[DFT-PBE] CdZn₂O₃ (Cmc2₁, #36), under biaxial strain of +1% in the (001) plane: elastic strain energy = 1.407 meV/atom, mean in-plane stress σ∥ (positive = tensile) = 1.631 GPa
[GFN1-xTB (tight binding)] NiCo₂Si₆ (Immm, #71), uniaxial [001] strain of +0.5%: elastic strain energy = 0.100 meV/atom, uniaxial normal stress (compression negative) = 0.515 GPa
[DFT-PBEsol] Sn3Ge3N8 (Pm), +1% biaxial strain in the (001) plane: elastic strain energy = 1.549 meV/atom, mean in-plane stress σ∥ (positive = tensile) = 1.882 GPa
[MACE-MPA-0 (machine-learned potential)] Ga3PSb2 (Imm2), -2.4% biaxial strain in the (010) plane: elastic strain energy = 11.08 meV/atom, mean in-plane stress σ∥ (positive = tensile) = -2.874 GPa
[PET-MAD-S 1.6 (machine-learned potential)] HfMgSi₂O₇ (C2, #5), under biaxial strain of -1.2% in the (010) plane: elastic strain energy = 2.618 meV/atom, mean in-plane stress σ∥ (positive = tensile) = -3.095 GPa
[MEAM (force field)] Fe2Co3Ni3 (Pmmm), +4.5% biaxial strain in the (001) plane: elastic strain energy = 33.82 meV/atom, mean in-plane stress σ∥ (positive = tensile) = 9.558 GPa
[DFT-PBEsol] Bi₂WO₆ (bismuth tungstate) (Aea2, #41), uniaxial [001] strain of +0.8%: elastic strain energy = 0.313 meV/atom, uniaxial normal stress (compression negative) = 1.111 GPa
[PET-OMAD-S+D3(BJ) (machine-learned potential)] InBAsP (Pmn21), -2.4% biaxial strain in the (001) plane, other dimensions held: elastic strain energy = 14.77 meV/atom, mean in-plane stress σ∥ (positive = tensile) = -5.742 GPa